- bare (110)-oriented molybdenum surface, surface Mo atom (bonded to 10 Mo, and to F of the adsorbate; level with the adsorbate-free surface's top heavy atom; one of 4 alike) beside reacted F2 (split into 2 × F (on Mo)), adsorbed at an areal density of 0.89/nm²: r2SCAN ΔSCF on r2SCAN+rVV10 geometries (remark: its lab check passed, but had no case like this; other products may be lower) core-level Mo 3d5/2 binding energy (from the Fermi level, calibrated to one measured line) 227.86 eV, core-level Mo 3d5/2 binding-energy shift (relative to the substrate's own line) -0.03 eV, initial-state part of the Mo 3d5/2 shift (relative to the substrate's own line) 0.09 eV, final-state (screening) part of the Mo 3d5/2 shift (relative to the substrate's own line) -0.12 eV